DFT results

Calculations on β-AgIO3 with r2SCAN+rVV10 yield an electron effective mass parallel to the layers of 1.4 m_e, a density of states effective mass for electrons of 1.1 m_e, an effective density of states in the conduction band at room temperature of 3e+19 per cm³, a spacing of the two lowest CBs of 0.27 eV, a hole eff. mass of 5.0 m_e and an in-plane mh* of 4.0 m_e. Calculations on Sb2S6O21 (P-1) with r2SCAN+rVV10 yield an electron effective mass parallel to the layers of 2.9 m_e, a density of states effective mass for electrons of 5.2 m_e, an effective density of states in the conduction band at room temperature of 2.9e+20 per cm³, a spacing of the two lowest CBs of 0.00 eV, a hole eff. mass of 4.1 m_e and an in-plane mh* of 4.0 m_e. With r2SCAN+rVV10, we obtain for C14H11O4Rb (C2/c) an electron effective mass parallel to the layers of 2.8 m_e, a density of states effective mass for electrons of 2.7 m_e, an effective density of states in the conduction band at room temperature of 1.1e+20 per cm³, a spacing of the two lowest CBs of 0.02 eV, a hole eff. mass of 2.6 m_e and an in-plane mh* of 1.8 m_e. With r2SCAN+rVV10, we obtain for NbP2S6 (P1) an electron effective mass parallel to the layers of 1.8 m_e, a density of states effective mass for electrons of 2.4 m_e, an effective density of states in the conduction band at room temperature of 9.6e+19 per cm³, an energy offset of the next same-spin conduction band of 0.08 eV, a separation between the spin-up and spin-down conduction band minima of 0.18 eV and a hole eff. mass of 4.9 m_e.